Relaxed structures from a DFT study of an As dangling bond (backed by two Ga and one As) near the interface of Al2O3 on As-terminated GaAs(001)

They can include metastable forms and reference structures, such as a clean host or a free molecule. Learned potentials proposed many of the starting structures, and made any amorphous part.

A reaction's end (Al56As56Ga48H4O78, charge +1, net moment 1 μB), relaxed in r2SCAN:
242
Lattice="11.3358 0 0 0 11.3358 0 -0.0883 -0.3394 31.3893" pbc="T T T"
As 10.134 3.996 0.188
As 3.666 3.534 0.276
As 1.192 6.611 0.28
As 7.514 7.324 0.334
As 0.921 0.418 0.37
H 11.24 5.174 0.351
As 6.635 0.593 0.456
As 10.367 10.068 0.53
As 4.905 10.167 0.728
Ga 5.476 2.532 1.641
Ga 8.491 5.391 1.562
Ga 8.624 0.025 1.744
Ga 11.329 2.497 1.709
Ga 2.72 5.274 1.682
Ga 0.044 8.09 1.825
Ga 5.808 8.14 1.839
Ga 2.809 11.007 1.88
H 8.042 9.966 2.717
As 7.045 3.929 2.992
As 4.204 6.724 3.075
As 1.373 3.889 3.21
As 9.856 6.723 3.179
As 1.465 9.494 3.248
As 4.149 1.188 3.253
As 9.955 1.22 3.31
As 6.928 9.361 3.624
Ga 5.641 5.311 4.502
Ga 8.415 2.621 4.601
Ga 11.279 5.305 4.605
Ga 2.864 8.082 4.646
Ga 0.022 10.962 4.624
Ga 2.757 2.542 4.701
Ga 5.555 11.117 4.706
Ga 8.556 8.007 4.822
As 7.072 1.137 6.038
As 4.242 3.951 6.024
As 1.401 6.695 6.027
As 1.378 1.06 6.071
As 9.863 3.936 6.062
As 7.013 6.638 6.089
As 4.216 9.566 6.06
As 9.938 9.576 6.066
Ga 5.635 2.528 7.462
Ga 11.279 2.477 7.468
Ga 2.816 5.321 7.483
Ga 8.457 5.29 7.531
Ga 0.015 8.137 7.463
Ga 5.642 8.151 7.477
Ga 2.796 10.979 7.5
Ga 8.482 11.004 7.458
As 4.235 1.087 8.865
As 9.881 1.068 8.896
As 1.381 3.888 8.87
As 7.039 3.887 8.923
As 9.897 6.748 8.867
As 4.218 6.754 8.893
As 1.393 9.544 8.896
As 7.068 9.576 8.866
Ga 2.808 2.483 10.302
Ga 8.46 2.475 10.33
Ga 5.641 5.347 10.312
Ga 11.293 5.31 10.288
Ga 2.805 8.151 10.336
Ga 8.483 8.153 10.298
Ga 11.293 10.949 10.3
Ga 5.662 11.017 10.291
As 1.389 1.03 11.674
As 4.223 3.937 11.7
As 9.839 3.943 11.712
As 1.378 6.7 11.714
As 7.081 6.738 11.729
As 4.236 9.607 11.688
As 9.864 9.555 11.735
As 7.079 1.057 11.754
Ga 11.249 2.444 13.011
Ga 5.682 2.562 13.104
Ga 11.255 8.078 13.115
Ga 5.677 8.215 13.08
Ga 2.829 11.002 13.142
Ga 2.795 5.306 13.165
Ga 8.444 5.327 13.244
Ga 8.485 10.97 13.218
As 1.352 3.763 14.431
As 9.947 1.086 14.534
As 4.254 1.186 14.478
As 4.282 6.808 14.493
As 1.376 9.487 14.454
As 7.029 9.535 14.615
As 7.029 3.886 14.677
As 9.901 6.723 14.666
Ga 11.222 5.029 15.903
Ga 2.824 8.173 15.918
Ga 0.106 10.97 15.897
Ga 5.654 11.131 15.9
Ga 2.792 2.49 15.986
Ga 5.481 5.308 16.018
Ga 8.528 2.425 16.075
Ga 8.531 8.219 16.122
As 1.912 6.059 17.004
As 9.57 10.145 17.135
As 3.698 10.195 17.145
As 1.846 0.608 17.387
As 3.695 4.339 17.431
As 7.032 1.022 17.535
As 10.122 3.58 17.494
As 7.042 6.685 17.491
H 5.935 2.109 17.704
H 1.425 6.291 18.421
Al 8.693 5.206 18.571
Al 10.04 9.842 19.402
Al 4.245 10.256 19.492
O 9.736 6.112 19.664
Al 6.397 7.391 19.713
O 10.905 8.329 19.946
O 5.072 8.729 20.012
O 5.312 0.282 20.084
O 8.183 4.337 20.137
O 8.411 10.132 20.113
O 2.242 7.497 20.219
O 2.578 10.312 20.168
Al 7.268 0.124 20.276
O 2.73 1.985 20.255
Al 1.481 0.568 20.397
O 5.476 3.242 20.409
O 5.132 6.252 20.44
Al 1.196 9.073 20.382
O 0.063 10.653 20.403
O 8.255 1.599 20.551
Al 4.445 1.788 20.566
O 0.261 1.96 20.593
O 0.356 4.63 20.6
Al 3.947 7.548 20.698
Al 7.243 3.066 20.798
O 2.842 4.684 20.788
Al 1.547 5.914 20.756
O 7.748 7.743 20.78
Al 1.535 3.267 20.915
Al 9.888 4.755 20.896
Al 9.595 7.42 20.894
Al 4.592 4.693 21.116
Al 9.986 1.657 21.269
Al 7.875 9.236 21.849
O 9.697 3.269 22.05
O 9.739 6.055 22.144
O 9.609 8.899 22.14
O 7.202 10.918 22.11
O 1.071 9.056 22.16
O 1.774 0.613 22.272
O 4.408 1.686 22.339
O 3.772 7.709 22.434
Al 10.938 10.12 22.372
O 10.146 0.402 22.488
O 1.327 6.371 22.481
O 7.008 2.902 22.58
O 4.844 4.524 22.835
O 1.485 3.441 22.865
Al 3.404 0.384 23.012
Al 2.076 7.911 23.006
O 4.136 10.233 22.967
O 6.687 8.52 23.161
Al 4.944 8.801 23.261
Al 5.452 2.598 23.438
Al 8.571 3.06 23.397
Al 1.349 1.799 23.548
Al 7.509 0.224 23.74
Al 1.315 5.057 23.664
Al 9.531 5.939 23.86
O 8.638 1.55 24.22
O 11.203 10.326 24.182
O 8.496 4.512 24.347
O 6.021 0.933 24.384
Al 10.046 0.408 24.507
O 2.744 1.136 24.487
O 8.758 7.387 24.453
O -0.033 1.804 24.587
Al 4.603 5.059 24.562
O 11.098 5.369 24.61
O 2.759 5.605 24.562
O 8.651 10.417 24.559
O 2.062 8.472 24.669
Al 6.741 7.666 24.812
O 4.97 3.329 24.94
O 4.93 8.236 24.936
O 6.283 5.933 25.005
Al 9.12 8.889 25.329
Al 0.783 9.515 25.39
Al 7.496 4.889 25.807
Al 3.493 9.007 25.802
Al 5.636 0.364 26.028
O 4.264 10.598 25.965
Al 2.867 0.546 26.17
Al 2.729 6.046 26.342
O 7.576 8.513 26.261
O 10.729 8.749 26.289
Al -0.012 1.982 26.358
Al 10.82 5.134 26.42
O 1.917 10.35 26.384
O 10.304 0.524 26.492
O 4.139 5.042 26.473
O 8.986 5.601 26.601
Al 4.729 3.393 26.709
O 4.462 1.529 26.834
O 1.704 1.872 26.808
O 10.629 3.479 26.936
O 1.126 5.63 26.93
O 6.987 0.082 27.009
O 6.565 3.845 26.958
O 3.163 7.684 26.964
Al 7.717 8.407 27.988
Al 11.109 8.698 28.105
Al 10.318 0.325 28.261
O 3.729 3.16 28.415
Al 8.829 5.636 28.376
Al 1.755 2.385 28.541
O 7.44 6.733 28.51
O 9.403 8.63 28.628
Al 6.918 0.151 28.741
Al 4.437 1.402 28.737
O 11.172 1.794 28.729
Al 6.818 3.571 28.72
O 10.544 5.512 28.659
O 1.028 7.62 28.679
O 0.197 10.358 28.653
Al 2.956 7.706 28.758
Al 10.553 3.549 28.92
O 8.514 3.98 28.901
Al 1.042 5.745 28.852
O 5.106 -0.238 28.992
O 6.209 1.956 29.013
O 8.809 0.042 29.137
O 2.654 0.903 29.056
O 1.057 3.909 29.102
O 2.896 5.897 29.078
O 7.095 9.52 29.227
O 4.838 7.78 29.287
O 5.668 4.86 29.389
O 2.937 9.427 29.368
Al 1.759 10.753 29.519
Al 3.903 4.492 29.626
Al 6.102 6.57 29.734
Al 4.755 9.541 29.731
Al 8.776 9.762 29.964

A reaction's end (Al56As56Ga48H4O78, charge +1, net moment 1 μB), relaxed in r2SCAN:
242
Lattice="11.3358 0 0 0 11.3358 0 -0.0883 -0.3394 31.3893" pbc="T T T"
As 10.123 3.983 0.192
As 1.222 6.633 0.295
As 7.479 7.298 0.329
As 0.845 0.357 0.409
H 11.225 5.12 0.374
As 6.661 0.541 0.484
As 4.22 4.071 0.464
H 5.351 5.071 0.601
As 10.275 10.02 0.606
As 4.871 10.17 0.718
Ga 8.485 5.383 1.565
Ga 11.247 2.44 1.727
Ga 5.615 2.348 1.826
Ga 2.684 5.418 1.838
Ga 0.028 8.086 1.821
Ga 5.861 8.225 1.897
Ga 2.771 10.96 1.891
Ga 8.432 11.029 2.014
As 7.075 3.925 3.054
As 1.366 3.846 3.185
As 9.854 6.711 3.179
As 4.244 6.815 3.158
As 4.114 1.118 3.302
As 9.881 1.152 3.289
As 1.435 9.479 3.284
As 7.145 9.56 3.449
Ga 5.649 5.333 4.54
Ga 8.446 2.59 4.642
Ga 11.285 5.297 4.594
Ga -0.002 10.989 4.635
Ga 2.764 2.549 4.719
Ga 2.865 8.121 4.708
Ga 8.544 8.093 4.749
Ga 5.618 11.023 4.688
As 7.056 1.124 6.047
As 4.247 3.958 6.037
As 1.398 6.689 6.034
As 1.379 1.069 6.081
As 9.883 3.938 6.072
As 7.043 6.695 6.06
As 4.226 9.592 6.097
As 9.945 9.576 6.078
Ga 5.64 2.526 7.47
Ga 11.289 2.483 7.485
Ga 2.815 5.324 7.494
Ga 8.464 5.323 7.507
Ga 0.014 8.139 7.47
Ga 5.651 8.157 7.48
Ga 2.803 11.001 7.515
Ga 8.483 11.006 7.46
As 4.238 1.102 8.885
As 9.883 1.072 8.901
As 1.387 3.893 8.887
As 7.05 3.907 8.907
As 4.225 6.759 8.896
As 9.9 6.754 8.876
As 1.398 9.551 8.898
As 7.073 9.581 8.877
Ga 2.812 2.493 10.319
Ga 8.463 2.489 10.323
Ga 11.295 5.317 10.295
Ga 5.649 5.351 10.311
Ga 2.811 8.158 10.335
Ga 8.485 8.159 10.305
Ga 5.667 11.022 10.297
Ga 11.296 10.952 10.302
As 1.39 1.033 11.681
As 4.232 3.946 11.709
As 9.841 3.948 11.718
As 1.383 6.708 11.718
As 7.083 6.741 11.735
As 4.239 9.612 11.694
As 9.868 9.561 11.741
As 7.085 1.069 11.754
Ga 11.251 2.448 13.014
Ga 5.687 2.567 13.108
Ga 11.259 8.083 13.117
Ga 5.679 8.218 13.083
Ga 2.831 11.005 13.146
Ga 2.799 5.313 13.167
Ga 8.446 5.331 13.248
Ga 8.487 10.978 13.217
As 1.356 3.767 14.433
As 9.949 1.091 14.539
As 4.257 1.19 14.483
As 4.284 6.813 14.499
As 1.378 9.49 14.459
As 7.032 9.541 14.614
As 7.033 3.889 14.684
As 9.905 6.726 14.669
Ga 11.225 5.03 15.906
Ga 2.824 8.175 15.921
Ga 0.107 10.974 15.899
Ga 5.657 11.132 15.902
Ga 2.795 2.494 15.988
Ga 5.482 5.31 16.019
Ga 8.532 2.428 16.08
Ga 8.533 8.222 16.118
As 1.914 6.058 17.011
As 9.568 10.149 17.134
As 3.698 10.197 17.145
As 1.846 0.61 17.39
As 3.699 4.34 17.436
As 7.035 1.022 17.54
As 10.126 3.581 17.499
As 7.044 6.688 17.489
H 5.936 2.107 17.716
H 1.42 6.28 18.429
Al 8.694 5.208 18.567
Al 10.04 9.842 19.397
Al 4.245 10.255 19.487
O 9.737 6.113 19.661
Al 6.4 7.392 19.708
O 10.905 8.329 19.943
O 5.075 8.731 20.011
O 5.311 0.281 20.082
O 8.183 4.338 20.136
O 8.413 10.131 20.114
O 2.244 7.499 20.218
O 2.58 10.31 20.168
Al 7.269 0.124 20.264
O 2.731 1.985 20.253
Al 1.481 0.568 20.382
O 5.478 3.24 20.407
O 5.134 6.253 20.433
Al 1.196 9.074 20.377
O 0.061 10.653 20.401
O 8.258 1.598 20.549
Al 4.446 1.786 20.559
O 0.262 1.959 20.587
O 0.357 4.629 20.598
Al 1.549 5.913 20.746
Al 3.95 7.548 20.691
Al 7.245 3.064 20.794
O 2.843 4.682 20.784
O 7.748 7.743 20.78
Al 1.537 3.266 20.909
Al 9.89 4.755 20.89
Al 9.596 7.421 20.889
Al 4.594 4.693 21.108
Al 9.988 1.657 21.263
Al 7.876 9.238 21.844
O 9.7 3.268 22.046
O 9.743 6.056 22.138
O 9.609 8.899 22.14
O 7.2 10.919 22.106
O 1.07 9.056 22.155
O 1.77 0.609 22.264
O 4.409 1.679 22.334
O 3.775 7.708 22.429
Al 10.939 10.121 22.366
O 10.15 0.405 22.488
O 1.334 6.366 22.476
O 7.009 2.898 22.577
O 4.848 4.528 22.828
O 1.484 3.436 22.86
Al 3.398 0.38 23.002
Al 2.078 7.91 22.994
O 4.13 10.229 22.983
O 6.688 8.519 23.162
Al 4.945 8.797 23.258
Al 5.453 2.589 23.431
Al 8.573 3.058 23.391
Al 1.342 1.793 23.54
Al 7.51 0.225 23.735
Al 1.32 5.052 23.656
Al 9.534 5.939 23.852
O 8.64 1.55 24.218
O 11.2 10.321 24.18
O 8.499 4.512 24.34
O 6.024 0.934 24.389
Al 10.044 0.404 24.506
O 2.74 1.135 24.479
O 8.757 7.38 24.456
O -0.029 1.796 24.595
Al 4.599 5.053 24.553
O 11.1 5.36 24.601
O 2.761 5.592 24.568
O 8.649 10.417 24.556
O 2.057 8.458 24.659
Al 6.738 7.663 24.813
O 4.948 3.32 24.924
O 4.927 8.228 24.933
O 6.278 5.926 25.012
Al 9.118 8.888 25.323
Al 0.779 9.5 25.38
Al 7.503 4.885 25.8
Al 3.486 9.002 25.791
Al 5.64 0.356 26.03
O 4.267 10.592 25.961
Al 2.865 0.526 26.149
Al 2.722 6.032 26.348
O 7.575 8.517 26.257
O 10.725 8.748 26.287
Al -0.012 1.966 26.365
Al 10.818 5.116 26.403
O 1.922 10.33 26.367
O 10.295 0.518 26.501
O 4.125 5.014 26.494
O 8.995 5.588 26.604
Al 4.736 3.371 26.688
O 4.452 1.523 26.837
O 1.703 1.826 26.83
O 10.644 3.469 26.945
O 6.571 3.812 26.925
O 1.114 5.62 26.932
O 6.987 0.086 27.02
O 3.151 7.678 26.951
Al 7.722 8.422 27.985
Al 11.103 8.707 28.105
Al 10.307 0.322 28.273
Al 8.83 5.636 28.381
O 3.7 3.13 28.451
O 7.446 6.744 28.494
Al 1.733 2.364 28.55
O 9.403 8.642 28.631
Al 4.43 1.385 28.734
O 11.169 1.79 28.739
Al 6.818 3.561 28.69
O 10.539 5.497 28.691
O 1.014 7.618 28.676
Al 2.934 7.723 28.741
O 0.196 10.364 28.658
Al 6.913 0.14 28.755
Al 10.55 3.547 28.945
O 8.505 3.976 28.892
Al 1.026 5.743 28.852
O 5.094 -0.25 28.978
O 6.189 1.958 29.014
O 2.879 5.909 29.04
O 1.07 3.899 29.129
O 8.804 0.039 29.156
O 2.646 0.928 29.166
O 7.092 9.521 29.231
O 5.662 4.879 29.293
O 4.821 7.784 29.268
O 2.914 9.436 29.36
Al 3.903 4.534 29.522
Al 1.733 10.753 29.574
Al 6.099 6.582 29.706
Al 4.729 9.539 29.734
Al 8.767 9.756 29.99

A reaction's end (Al56As56Ga48H4O78, charge +1, net moment 1 μB), relaxed in r2SCAN:
242
Lattice="11.3358 0 0 0 11.3358 0 -0.0883 -0.3394 31.3893" pbc="T T T"
As 10.135 3.981 0.191
As 3.7 3.516 0.272
As 1.226 6.596 0.277
As 7.541 7.29 0.326
As 0.827 0.411 0.359
H 11.246 5.131 0.361
As 6.753 0.699 0.463
As 4.817 10.557 0.549
As 10.289 10.027 0.581
H 5.233 9.451 1.52
Ga 8.538 5.36 1.586
Ga 11.258 2.453 1.734
Ga 5.521 2.567 1.661
Ga 2.715 5.222 1.676
Ga 0.062 8.085 1.795
Ga 2.694 11.148 1.922
Ga 8.442 11.017 1.99
Ga 6.064 7.839 2.118
As 7.073 3.937 3.033
As 4.195 6.664 3.124
As 1.357 3.847 3.207
As 9.892 6.723 3.177
As 1.473 9.494 3.239
As 9.885 1.137 3.279
As 4.184 1.201 3.274
As 7.141 9.56 3.439
Ga 8.438 2.579 4.613
Ga 5.667 5.29 4.565
Ga 11.291 5.289 4.607
Ga 0.014 10.978 4.619
Ga 2.772 2.543 4.714
Ga 2.873 8.097 4.661
Ga 8.569 8.084 4.748
Ga 5.592 11.036 4.673
As 7.059 1.113 6.03
As 1.408 6.691 6.023
As 1.386 1.06 6.07
As 4.246 3.941 6.055
As 9.87 3.927 6.06
As 7.049 6.694 6.055
As 4.226 9.568 6.065
As 9.957 9.579 6.071
Ga 5.645 2.507 7.471
Ga 11.288 2.478 7.469
Ga 2.822 5.328 7.494
Ga 8.464 5.312 7.504
Ga 0.021 8.131 7.464
Ga 5.656 8.155 7.472
Ga 2.802 10.98 7.497
Ga 8.486 11.005 7.452
As 4.238 1.08 8.873
As 9.887 1.069 8.893
As 1.388 3.889 8.873
As 7.05 3.898 8.903
As 9.904 6.745 8.867
As 4.232 6.76 8.892
As 1.4 9.544 8.893
As 7.077 9.578 8.867
Ga 2.813 2.483 10.306
Ga 8.467 2.484 10.319
Ga 5.65 5.344 10.307
Ga 11.298 5.309 10.29
Ga 2.813 8.153 10.334
Ga 8.489 8.152 10.297
Ga 11.297 10.948 10.297
Ga 5.67 11.014 10.294
As 1.392 1.029 11.675
As 7.086 1.063 11.748
As 4.231 3.937 11.699
As 9.844 3.943 11.713
As 1.384 6.701 11.712
As 7.086 6.736 11.728
As 4.242 9.606 11.691
As 9.869 9.555 11.734
Ga 11.253 2.443 13.011
Ga 5.688 2.562 13.103
Ga 11.26 8.078 13.113
Ga 5.682 8.212 13.08
Ga 2.833 11.001 13.142
Ga 2.8 5.306 13.163
Ga 8.448 5.327 13.244
Ga 8.489 10.973 13.213
As 1.356 3.764 14.43
As 9.95 1.086 14.535
As 4.258 1.186 14.478
As 4.285 6.807 14.494
As 1.379 9.487 14.455
As 7.033 9.537 14.612
As 7.033 3.886 14.678
As 9.905 6.724 14.665
Ga 11.225 5.029 15.903
Ga 2.826 8.172 15.918
Ga 0.109 10.97 15.897
Ga 5.657 11.13 15.9
Ga 2.795 2.491 15.985
Ga 5.483 5.307 16.018
Ga 8.532 2.425 16.077
Ga 8.533 8.22 16.12
As 1.915 6.057 17.007
As 9.572 10.145 17.135
As 3.699 10.195 17.145
As 1.847 0.608 17.387
As 3.699 4.337 17.432
As 7.035 1.021 17.537
As 10.123 3.583 17.496
As 7.041 6.688 17.491
H 5.937 2.107 17.708
H 1.428 6.286 18.425
Al 8.692 5.208 18.569
Al 10.037 9.844 19.402
Al 4.241 10.259 19.491
O 9.732 6.115 19.665
Al 6.393 7.394 19.711
O 10.901 8.332 19.95
O 5.069 8.734 20.014
O 5.307 0.286 20.084
O 8.18 4.339 20.136
O 8.409 10.135 20.115
O 2.239 7.502 20.221
O 2.575 10.315 20.171
Al 7.265 0.127 20.272
O 2.725 1.988 20.256
Al 1.476 0.57 20.396
O 5.473 3.245 20.409
O 5.127 6.257 20.439
Al 1.192 9.077 20.384
O 0.059 10.655 20.405
O 8.252 1.601 20.555
Al 4.44 1.791 20.564
O 0.256 1.962 20.595
O 0.351 4.633 20.601
Al 3.943 7.552 20.699
Al 7.239 3.069 20.799
O 2.837 4.686 20.787
Al 1.543 5.917 20.752
O 7.742 7.746 20.782
Al 1.53 3.27 20.915
Al 9.884 4.757 20.897
Al 9.59 7.423 20.894
Al 4.587 4.697 21.113
Al 9.982 1.659 21.272
Al 7.87 9.239 21.849
O 9.694 3.271 22.052
O 9.734 6.059 22.144
O 9.603 8.901 22.143
O 7.197 10.921 22.109
O 1.067 9.06 22.163
O 1.769 0.615 22.273
O 4.402 1.69 22.338
O 3.767 7.713 22.436
Al 10.932 10.119 22.375
O 10.144 0.403 22.493
O 1.323 6.373 22.48
O 7.004 2.909 22.581
O 4.838 4.531 22.833
O 1.479 3.443 22.866
Al 3.398 0.389 23.011
Al 2.071 7.912 23.008
O 4.127 10.236 22.98
O 6.681 8.524 23.165
Al 4.938 8.804 23.265
Al 5.447 2.603 23.436
Al 8.567 3.063 23.398
Al 1.342 1.801 23.549
Al 7.502 0.227 23.739
Al 1.312 5.06 23.661
Al 9.528 5.946 23.86
O 8.633 1.552 24.22
O 11.188 10.316 24.19
O 8.496 4.517 24.348
O 6.013 0.939 24.38
Al 10.038 0.407 24.509
O 2.739 1.141 24.487
O 8.753 7.391 24.46
O -0.038 1.801 24.592
Al 4.597 5.065 24.559
O 11.095 5.373 24.61
O 2.753 5.606 24.564
O 8.64 10.419 24.563
O 2.05 8.464 24.674
Al 6.734 7.672 24.815
O 4.965 3.335 24.936
O 4.922 8.239 24.94
O 6.28 5.939 25.004
Al 9.113 8.894 25.336
Al 0.772 9.508 25.397
Al 7.496 4.897 25.804
Al 3.481 9.012 25.804
Al 5.631 0.371 26.025
O 4.263 10.6 25.972
Al 2.862 0.546 26.166
Al 2.723 6.048 26.345
O 7.569 8.512 26.271
O 10.718 8.749 26.306
Al -0.02 1.978 26.362
Al 10.819 5.134 26.415
O 1.917 10.345 26.378
O 10.297 0.52 26.496
O 4.136 5.048 26.473
O 8.986 5.606 26.605
Al 4.724 3.399 26.704
O 4.454 1.537 26.827
O 1.696 1.861 26.816
O 10.628 3.481 26.937
O 1.119 5.636 26.937
O 6.994 0.101 26.994
O 6.563 3.854 26.951
O 3.158 7.686 26.968
Al 7.71 8.403 27.997
Al 11.093 8.697 28.124
Al 10.313 0.317 28.265
O 3.716 3.161 28.411
Al 8.832 5.632 28.379
Al 1.744 2.377 28.547
O 7.446 6.73 28.531
O 9.382 8.649 28.647
Al 6.921 0.199 28.724
Al 4.426 1.414 28.729
O 11.16 1.791 28.729
Al 6.817 3.58 28.71
O 10.541 5.511 28.675
O 1.021 7.624 28.694
O 0.199 10.355 28.659
Al 2.95 7.705 28.761
Al 10.548 3.547 28.921
O 8.514 3.975 28.898
Al 1.038 5.743 28.865
O 5.115 -0.218 28.952
O 6.202 1.972 28.996
O 8.793 0.034 29.129
O 2.648 0.9 29.072
O 1.052 3.903 29.106
O 2.894 5.895 29.075
O 7.044 9.506 29.234
O 4.847 7.758 29.288
O 2.972 9.43 29.345
O 5.662 4.853 29.382
Al 1.768 10.736 29.524
Al 3.895 4.487 29.625
Al 4.837 9.526 29.639
Al 6.101 6.548 29.743
Al 8.736 9.775 29.992

A reaction's end (Al56As56Ga48H4O78, charge +1, net moment 1 μB), relaxed in r2SCAN:
242
Lattice="11.3358 0 0 0 11.3358 0 -0.0883 -0.3394 31.3893" pbc="T T T"
As 10.128 4.002 0.195
As 3.602 3.548 0.275
As 1.215 6.63 0.279
As 7.505 7.334 0.336
As 0.856 0.402 0.386
H 11.235 5.151 0.363
As 10.306 10.024 0.566
As 4.825 10.155 0.741
As 6.53 0.582 0.931
Ga 8.486 5.408 1.568
Ga 11.275 2.478 1.731
Ga 2.706 5.302 1.711
Ga 5.333 2.675 1.759
Ga 0.043 8.073 1.826
Ga 5.863 8.2 1.906
Ga 2.741 11.025 1.909
Ga 8.549 10.931 2.089
As 7.039 3.959 3.024
As 4.224 6.758 3.082
As 1.352 3.88 3.214
As 9.853 6.723 3.189
As 4.111 1.171 3.309
As 9.9 1.177 3.295
As 1.428 9.497 3.274
As 7.126 9.548 3.476
Ga 5.639 5.353 4.531
Ga 8.403 2.593 4.616
Ga 11.269 5.302 4.615
Ga -0.004 10.995 4.649
Ga 2.733 2.558 4.737
Ga 2.857 8.09 4.653
Ga 5.598 11.052 4.694
Ga 8.54 8.085 4.77
As 4.238 3.97 6.034
As 1.391 6.701 6.032
As 1.363 1.074 6.099
As 7.044 1.134 6.051
As 9.845 3.937 6.063
As 7.025 6.698 6.07
As 4.206 9.577 6.062
As 9.935 9.585 6.084
Ga 5.623 2.539 7.471
Ga 11.261 2.491 7.484
Ga 2.807 5.334 7.492
Ga 8.444 5.321 7.513
Ga 0.009 8.146 7.471
Ga 5.634 8.168 7.476
Ga 2.795 10.989 7.505
Ga 8.472 11.014 7.465
As 4.227 1.099 8.875
As 9.868 1.078 8.908
As 1.372 3.9 8.878
As 7.034 3.91 8.915
As 4.214 6.767 8.896
As 9.89 6.756 8.87
As 1.389 9.554 8.902
As 7.058 9.587 8.874
Ga 2.798 2.494 10.309
Ga 8.449 2.494 10.33
Ga 11.284 5.322 10.294
Ga 5.634 5.358 10.314
Ga 2.8 8.162 10.34
Ga 8.474 8.162 10.3
Ga 5.655 11.028 10.297
Ga 11.286 10.958 10.304
As 1.381 1.038 11.681
As 4.217 3.946 11.704
As 9.832 3.953 11.719
As 1.372 6.71 11.719
As 7.074 6.746 11.735
As 4.23 9.617 11.695
As 9.857 9.563 11.738
As 7.072 1.071 11.758
Ga 11.242 2.453 13.016
Ga 5.674 2.571 13.109
Ga 11.249 8.087 13.117
Ga 5.671 8.223 13.084
Ga 2.823 11.01 13.147
Ga 2.789 5.314 13.167
Ga 8.437 5.335 13.248
Ga 8.478 10.98 13.218
As 1.348 3.77 14.435
As 9.941 1.093 14.538
As 4.248 1.194 14.486
As 4.277 6.815 14.498
As 1.37 9.494 14.458
As 7.025 9.543 14.617
As 7.024 3.892 14.684
As 9.896 6.73 14.669
Ga 11.218 5.035 15.906
Ga 2.817 8.178 15.92
Ga 0.101 10.977 15.899
Ga 5.649 11.135 15.903
Ga 2.787 2.498 15.993
Ga 5.475 5.313 16.022
Ga 8.524 2.43 16.079
Ga 8.528 8.226 16.122
As 1.905 6.066 17.01
As 3.693 10.198 17.148
As 9.567 10.151 17.137
As 1.841 0.61 17.393
As 3.689 4.347 17.438
As 7.03 1.023 17.541
As 10.122 3.581 17.496
As 7.043 6.687 17.492
H 5.932 2.109 17.715
H 1.414 6.295 18.427
Al 8.696 5.208 18.571
Al 10.045 9.838 19.4
Al 4.247 10.253 19.491
O 9.741 6.111 19.666
Al 6.403 7.389 19.713
O 10.911 8.327 19.946
O 5.077 8.728 20.013
O 5.312 0.28 20.085
O 8.186 4.338 20.138
O 8.417 10.129 20.113
O 2.248 7.495 20.223
O 2.582 10.309 20.17
Al 7.272 0.122 20.265
O 2.731 1.985 20.251
Al 1.484 0.567 20.388
O 5.48 3.24 20.407
O 5.138 6.25 20.444
Al 1.201 9.071 20.382
O 0.065 10.65 20.406
O 8.26 1.597 20.55
Al 4.446 1.786 20.56
O 0.264 1.958 20.592
O 0.36 4.628 20.602
Al 3.953 7.545 20.697
Al 7.247 3.063 20.794
O 2.846 4.682 20.791
Al 1.552 5.912 20.756
O 7.753 7.741 20.782
Al 1.539 3.265 20.913
Al 9.892 4.753 20.895
Al 9.601 7.418 20.895
Al 4.596 4.69 21.115
Al 9.989 1.656 21.267
Al 7.882 9.236 21.845
O 9.702 3.267 22.05
O 9.745 6.053 22.145
O 9.615 8.898 22.141
O 7.206 10.915 22.104
O 1.076 9.054 22.16
O 1.777 0.61 22.268
O 4.403 1.688 22.334
O 3.778 7.707 22.435
Al 10.944 10.12 22.366
O 10.149 0.403 22.489
O 1.334 6.367 22.484
O 7.012 2.904 22.575
O 4.847 4.515 22.837
O 1.489 3.437 22.866
Al 3.406 0.382 23.008
Al 2.082 7.909 23.003
O 4.139 10.23 22.976
O 6.694 8.518 23.162
Al 4.951 8.799 23.259
Al 5.45 2.607 23.425
Al 8.573 3.057 23.395
Al 1.35 1.794 23.544
Al 7.512 0.221 23.733
Al 1.322 5.053 23.665
Al 9.538 5.933 23.861
O 8.638 1.547 24.22
O 11.21 10.327 24.178
O 6.015 0.932 24.357
O 8.503 4.506 24.351
Al 10.048 0.405 24.5
O 2.743 1.13 24.488
O 8.76 7.378 24.455
O -0.029 1.8 24.588
Al 4.607 5.051 24.566
O 11.104 5.362 24.614
O 2.766 5.597 24.568
O 8.657 10.412 24.553
O 2.067 8.467 24.668
Al 6.748 7.659 24.81
O 4.977 3.32 24.94
O 4.937 8.229 24.934
O 6.288 5.925 25.01
Al 9.123 8.885 25.325
Al 0.787 9.511 25.383
Al 7.505 4.883 25.811
Al 3.498 8.991 25.796
Al 5.619 0.358 25.987
O 4.254 10.588 25.959
Al 2.859 0.533 26.169
Al 2.735 6.033 26.35
O 7.583 8.504 26.264
O 10.734 8.744 26.282
Al -0.006 1.977 26.356
Al 10.827 5.123 26.422
O 1.907 10.342 26.391
O 10.307 0.523 26.5
O 4.145 5.03 26.479
O 8.995 5.593 26.61
Al 4.739 3.382 26.71
O 4.469 1.514 26.833
O 1.707 1.857 26.822
O 6.994 0.053 26.928
O 10.639 3.469 26.946
O 1.131 5.621 26.936
O 6.573 3.834 26.96
O 3.173 7.675 26.964
Al 7.725 8.386 27.989
Al 11.125 8.688 28.093
Al 10.33 0.322 28.266
O 3.761 3.143 28.425
Al 8.839 5.626 28.386
O 7.442 6.719 28.514
Al 6.946 0.12 28.641
Al 1.75 2.362 28.559
O 9.418 8.605 28.617
Al 4.454 1.388 28.735
Al 6.83 3.557 28.72
O 10.553 5.502 28.673
O 1.04 7.614 28.676
O 0.195 10.346 28.665
O 11.181 1.784 28.751
Al 2.964 7.701 28.758
Al 10.563 3.545 28.938
O 8.524 3.967 28.902
Al 1.052 5.736 28.861
O 5.147 -0.248 28.997
O 6.25 1.922 28.998
O 8.807 0.028 29.127
O 2.667 0.887 29.076
O 1.072 3.899 29.108
O 2.91 5.889 29.07
O 7.122 9.526 29.222
O 4.848 7.782 29.294
O 5.68 4.844 29.399
O 2.942 9.425 29.372
Al 1.753 10.744 29.549
Al 3.912 4.485 29.627
Al 6.108 6.559 29.746
Al 4.753 9.54 29.736
Al 8.812 9.73 29.949
H 6.824 0.398 30.861
